We ran r2SCAN meta-GGA on Sc2FeRuRh4B2 (space group P4/mbm) and found that its PDOS(EF) of scandium 3d orbitals per eV per atom of Sc is 0.25, its PDOS(EF) of iron 3d orbitals per eV per atom of Fe is 0.11, its PDOS(EF) of ruthenium 4d orbitals per eV per atom of Ru is 0.21, its PDOS(EF) of rhodium 4d orbitals per eV per atom of Rh is 0.19 and its PDOS(EF) of boron 2p orbitals per eV per atom of B is 0.12.

We ran r2SCAN meta-GGA on Pt2Cu3Au3 (space group Immm) and found that its bulk modulus B is 179 GPa.

We ran r2SCAN meta-GGA on the 121Sb Mössbauer spectrum of La2Mn3Sb3O14 (space group C2/m) and found that its mean isomer shift δ with respect to InSb is 7.98 mm/s.

We ran HSE06 hybrid DFT on RbK2RhH6 (space group Fm-3m) and found that its calculated smallest direct gap is 4.73 eV, its calculated electronic band gap Eg with SOC included is 4.60 eV and its calculated lowest direct bandgap including spin-orbit interaction is 4.61 eV.

When C5H6LiN3O3 (space group P2_1/c) is calculated with HSE06 hybrid DFT, the calculated smallest direct gap is 3.74 eV and the calculated electronic band gap Eg with SOC included is 3.61 eV.

We ran r2SCAN meta-GGA on Fr2ReF7 (space group C2/c) and found that its Bader volume averaged over Fr sites is 39.4 Å3, its Bader volume averaged over Re sites is 9.7 Å3 and its Bader volume averaged over F sites is 15.1 Å3.

When Sc3Mg2Ag (space group P4/mmm) is calculated with r2SCAN meta-GGA, the saturation magnetic polarisation Js is 0.023 T and the spin polarisation at the Fermi level is -6 %.

We ran r2SCAN meta-GGA on SrTiGeO5 (space group C2/c) and found that its bandgap pressure coefficient αP is 29.7 meV/GPa, its calculated change in band gap per unit volumetric strain is -3.64 eV and its bulk modulus under hydrostatic loading is 123 GPa.

We ran r2SCAN meta-GGA on D03-ordered CrFe3 and found that its unscreened plasma frequency is 4.06 eV, its square root of the mean-square Fermi velocity is 3.15 ×10⁵ m/s, its electrical resistivity times electron MFP is 10.4 ×10⁻¹⁶ Ω m² and its transport spin polarization Pt is 61 %.

We ran r2SCAN+U on LaYTi2O6 (space group Pmc2_1) and found that its bandgap pressure coefficient αP is -13.3 meV/GPa, its calculated change in band gap per unit volumetric strain is 2.35 eV, its calculated logarithmic volume derivative of the minimum direct bandgap is 2.53 eV, its logarithmic derivative of the magnetic moment with respect to volume is 0.25 and its bulk modulus under hydrostatic loading is 177 GPa.

We ran r2SCAN+rVV10 on Pa2Br8F (space group Immm) and found that its average volume per atom is 37.7 Å^3/atom.

We ran r2SCAN meta-GGA on Hf2RuSi2 (space group C2/m) and found that its imaginary part of the interband dielectric function at 3 eV is 15 and its imaginary part of the interband dielectric function at 5 eV is 10.

We ran r2SCAN+U+rVV10 on Co5(TeO3)4Cl2 (space group C2/c) and found that its Co 3d orbital occupancy per atom is 7.2, its centroid of the occupied Co 3d PDOS (E_VBM = 0) is -2.61 eV, its Te 5s orbital occupancy per atom is 1.4, its centroid of the occupied Te 5s PDOS (E_VBM = 0) is -8.67 eV, its Te 5p orbital occupancy per atom is 1.9 and its centroid of the occupied Te 5p PDOS (E_VBM = 0) is -4.63 eV.

When Ti4RhPd (space group Cmmm) is calculated with r2SCAN meta-GGA, the width of the hyperbolic region is 0.00 eV and the absorptive part ε2 of the interband dielectric function averaged from 800 to 2500 nm is 40.

When Hf5Ga3B (space group P6_3/mcm) is calculated with r2SCAN meta-GGA, the Bader volume averaged over Hf sites is 15.4 Å3, the Bader volume averaged over Ga sites is 22.7 Å3 and the Bader volume averaged over B sites is 14.4 Å3.

When Zr3AlGe5 (space group Amm2) is calculated with r2SCAN meta-GGA, the Zr 4d orbital occupancy per atom is 3.3, the normalized first moment of the occupied Zr 4d projected density of states about EF is -2.44 eV, the Al 3p orbital occupancy per atom is 2.0, the normalized first moment of the occupied Al 3p projected density of states about EF is -3.75 eV, the Ge 4s orbital occupancy per atom is 1.3 and the normalized first moment of the occupied Ge 4s projected density of states about EF is -8.80 eV.

We ran r2SCAN meta-GGA on Zr5MnRu4 (space group P4/mmm) and found that its CIE 1976 lightness is 77, its a* coordinate in CIELAB color space is 0.00, its b* (CIELAB color) is 4 and its C*ab is 4.

We ran r2SCAN+U on NiMn3Sn2(PO4)6 (space group P1) and found that its ΔE to next VB (same spin) is 0.06 eV.

When Rb3NpSb3Se8 (space group R-3m) is calculated with r2SCAN+rVV10, the energy above the hull (EAH) is 31 meV/atom, the cohesive energy is 3.45 eV/atom, the calculated density is 5.11 g cm⁻³ and the energy of formation including the spin-orbit interaction is -0.945 eV/atom.

When MnNi4Sn (space group C2/m) is calculated with r2SCAN meta-GGA, the ΔEf is -0.12 eV/atom.

We ran r2SCAN meta-GGA on NaEuMo2O8 (sodium europium molybdate) (space group I-4) and found that its Pugh's ratio B/G is 2.09, its speed of sound (longitudinal) is 4.90 km s⁻¹, its S-wave velocity VS is 2.65 km s⁻¹, its average speed of sound is 2.96 km s⁻¹, its Debye temperature is 375 K and its κL,min is 1.0 W/(m·K).

We ran r2SCAN+rVV10 on C8H10N14O4 (space group P-1) and found that its bandgap pressure coefficient αP is -190 meV/GPa, its calculated change in band gap per unit volumetric strain is 3.13 eV, its calculated logarithmic volume derivative of the minimum direct bandgap is 1.96 eV and its bulk modulus under hydrostatic loading is 16.4 GPa.

When Hf2BC (space group Cmcm) is calculated with r2SCAN meta-GGA, the small-sphere absorption in water over the 400–700 nm range is 13 μm²/μm³ and the small-sphere absorption in water over the 700–1350 nm range is 7.0 μm²/μm³.

When BaMg2GaGe (space group I4mm) is calculated with r2SCAN meta-GGA, the unscreened Drude plasma frequency ħω_p is 3.69 eV, the minimum unscreened plasma energy over polarizations is 2.80 eV, the energy of the lowest-lying plasmon is 11.73 eV, the plasmonic quality factor −ε1/ε2 at 633 nm is 0.02, the solar absorptance of an opaque sample is 49 % and the luminous transmittance T_lum for a 10 nm thin film is 31 %.